Computed values

tetragonal CoK₂O₇V₂ (P4̄2₁m)
functional: r²SCAN+U
shear modulus: 18.8 GPa
E-modulus: 49.1 GPa
Poisson's ratio: 0.30
crystallographic density D_x: 2.92 g/cm3
bulk modulus −V(∂P/∂V): 39.7 GPa
elastic anisotropy index Aᵁ: 0.37